Computed values

With r2SCAN+U, we obtain for BaLa2Co3O9 in P-3 a formation energy of -2.30 eV per atom.
With r2SCAN meta-GGA, we obtain for V5Zn in C2/m a formation energy of 0.01 eV per atom.
Calculations on monoclinic Na2CrIr2S6 in C2/m with r2SCAN meta-GGA yield a formation energy of -0.85 eV per atom.
With r2SCAN meta-GGA, we obtain for orthorhombic Hf2TiNi2 in Immm a formation energy of -0.33 eV per atom.
Calculations on cubic Fe4BiSb12 in Im-3 with r2SCAN meta-GGA yield a formation energy of 0.10 eV per atom.
Calculations on Na2Cu5Si4O14 in P-1 with r2SCAN meta-GGA yield a formation energy of -1.99 eV per atom.
Calculations on orthorhombic EuIrIn4 in Pmma with r2SCAN meta-GGA yield a formation energy of -0.50 eV per atom.
Calculations on orthorhombic La2NiRu2 in Immm with r2SCAN meta-GGA yield a formation energy of -0.19 eV per atom.
Calculations on fluorcaphite (SrCa4(PO4)3F) with r2SCAN meta-GGA yield a formation energy of -3.25 eV per atom.
With r2SCAN meta-GGA, we obtain for orthorhombic CaMg5Cu2 in Immm a formation energy of -0.05 eV per atom.
With r2SCAN meta-GGA, we obtain for Mg8Pt2Ga in C2/m a formation energy of -0.47 eV per atom.
With r2SCAN meta-GGA, we obtain for orthorhombic La5Al2Ge2 in Cmce a formation energy of -0.65 eV per atom.
With r2SCAN meta-GGA, we obtain for Ti3Mo2Pd in P4/mmm a formation energy of -0.28 eV per atom.
With r2SCAN meta-GGA, we obtain for monoclinic K2(H2O2)(C2O4) in C2/c a formation energy of -1.31 eV per atom.
Calculations on monoclinic U3NpOs2 in Cm with r2SCAN meta-GGA yield a formation energy of -0.15 eV per atom.
Calculations on tetragonal La2Au4ZnSi3 in P-4m2 with r2SCAN meta-GGA yield a formation energy of -0.70 eV per atom.
With r2SCAN meta-GGA, we obtain for rhombohedral Ca3(AsO4)2 in R-3m a formation energy of -2.47 eV per atom. In experiments on Ca3(AsO4)2 (R3c), the formation enthalpy is -3330.5 kJ/mol, or -2.6553 eV/atom (298 K).
Calculations on tetragonal Au2In in I4/mmm with r2SCAN meta-GGA yield a formation energy of -0.18 eV per atom.
Calculations on monoclinic MgGa6Al3 in P21/m with r2SCAN meta-GGA yield a formation energy of 0.06 eV per atom.
Calculations on hexagonal Dy2Mn12P7 in P-6 with r2SCAN meta-GGA yield a formation energy of -0.77 eV per atom.
Calculations on tetragonal Ca2Ir in I4/mcm with r2SCAN meta-GGA yield a formation energy of -0.32 eV per atom.
Calculations on MoCrNiRu in Pmmm with r2SCAN meta-GGA yield a formation energy of 0.07 eV per atom.
Calculations on monoclinic ErScO2Se in P21/m with r2SCAN meta-GGA yield a formation energy of -3.36 eV per atom.
Calculations on cubic ZnAl3 in Pm-3m with r2SCAN meta-GGA yield a formation energy of 0.04 eV per atom.
With r2SCAN meta-GGA, we obtain for monoclinic LiSrYS3 in C2/m a formation energy of -2.24 eV per atom.
Calculations on monoclinic NiPd4Pt in P2/m with r2SCAN meta-GGA yield a formation energy of -0.02 eV per atom.
Calculations on tetragonal Pt7GaGe2 in I4/mmm with r2SCAN meta-GGA yield a formation energy of -0.42 eV per atom.
Calculations on rhombohedral Pd3Zn4 in R-3m with r2SCAN meta-GGA yield a formation energy of -0.45 eV per atom.
Calculations on FrKSe5 in Cm with r2SCAN+rVV10 yield a formation energy of -0.67 eV per atom.
With r2SCAN+rVV10, we obtain for monoclinic Po2Se3 in C2/m a formation energy of -0.05 eV per atom.
Calculations on FrPuF6 in R-3 with r2SCAN+U yield a formation energy of -3.36 eV per atom.
With r2SCAN+rVV10, we obtain for rhombohedral SrY4Se5 in R-3m a formation energy of -2.10 eV per atom.